Calculated properties

| Compound | Symmetry | Functional | Transverse sound velocity v_t of the polycrystalline aggregate [km/s] | Debye temperature from elastic constants [K] |
|---|---|---|---|---|
| cubic Na4Ca4As3P | P-43m | GGA-PBEsol | 2.940 | 325.2 |